According to r²SCAN+rVV10, perovskite SrZrO3 with 1 Sc for Zr and 1 Ta for Zr in 8 formula units (lowest arrangement found, stress-free, space group P-1) (remark: not checked against measurements) has an average Sc bond length of 2.103 Å, a shortest bond distance involving scandium of 2.080 Å, an effective co-ordination number of scandium of 5.9, a Δr_max(Sc) from the ideal site of 0.00 Å and a Δr_max(O) from the ideal site of 0.49 Å.